Calculated properties

With RPBE//r2SCAN+rVV10, we obtain for the reaction O-SiH3* + NH3 → O-SiH2(NH2)* + H2 (co-reactant's ligand exchange; following O-H* + SiH3(NiPr2) → O-SiH3* + HNiPr2; the grafted Si is bonded to one O of the surface) on α-cristobalite SiO2(101) terminated by 4.9 non-geminal single silanol groups per nm² (1.63 nm² cell) (remark: not checked against measurements) an adsorption energy before reaction (negative if bound) of -0.40 eV, a reaction energy (from the separated reactants to the separated products) of -0.59 eV, a reaction energy (from the separated reactants to the adsorbed products, before desorption) of -0.58 eV and a desorption energy of the gaseous product of -0.01 eV.
With ωB97M-V//r2SCAN+rVV10, we obtain for the etch step (*Ge)2(*GeH)SiH + HF(g) → (*Ge)2SiHF + *GeH2 (HF breaking the Si-Ge dimer bond) on Si0.5Ge0.5(100)-(2×1) slab with every dimer atom bonded to a single H (at a site where one Si atom starts bonded to H at 1.49, Ge at 2.38, Ge at 2.39, Ge at 2.44 Å, 1.22 nm² cell) (remark: not checked against measurements; one random arrangement of the alloy) an adsorption energy before reaction (negative if bound) of -0.21 eV and a reaction energy (from the separated reactants to the product) of -1.19 eV.
Calculations on the etch step (*O)2(*SiF)SiF + HF(g) → (*O)(*SiF)SiF2 + *OH (HF breaking the Si-O back bond; O inserted in two of its back bonds) on dimerized Si(100)-(2×1) with one terminal Si-F bond per dimer atom (1.18 nm² cell) with HSE06-D3(BJ)//r2SCAN+rVV10 with a CCSD(T) cluster correction (remark: not checked against measurements) yield an adsorption energy before reaction (negative if bound) of -0.23 eV and a reaction energy (from the separated reactants to the product) of -0.39 eV.
Calculations on the ligand transfer F* + SiCl4 → Cl* + SiFCl3, which hands Cl to a top Al atom (originally bonded to 2 O and 2 F) on a-Al2O3 surface, F surface density 7.2 nm⁻² (1.11 nm² cell) with HSE06-D3(BJ)//r2SCAN+rVV10 (remark: not checked against measurements; one patch of a glass that a learned potential made; the surface is metastable, as it has a lower form) yield an adsorption energy before reaction (negative if bound) of -0.66 eV, a reaction energy (from the separated reactants to the separated products) of -0.31 eV, a reaction energy (from the separated reactants to the adsorbed products, before desorption) of -0.74 eV and a desorption energy of the gaseous product of 0.43 eV.
With RPBE//r2SCAN+rVV10, we obtain for the reaction N-H* + B2H6 → N-B2H5* + H2 (first ligand exchange) on NH2/NH-terminated β-Si3N4(0001) (6.0 NH2 nm⁻², 6.0 NH nm⁻²) (1.50 nm² cell) (remark: not checked against measurements) an adsorption energy before reaction (negative if bound) of 0.11 eV and a reaction energy (from the separated reactants to the separated products, at the best site found) of -0.62 eV.
Calculations on the reaction SiH2Cl2(g) + H* → SiH2Cl* + HCl(g) (exchange with a surface group; the two bonds swap partners) at a surface Ge atom on H-covered Ge(001)-2×1 (2.56 nm² cell) with r2SCAN+rVV10 (remark: not checked against measurements) yield an adsorption energy before reaction (negative if bound) of -0.29 eV, a reaction energy (from the separated reactants to the separated products) of 0.52 eV, a reaction energy (from the separated reactants to the adsorbed products, before desorption) of 0.28 eV and a desorption energy of the gaseous product of 0.24 eV.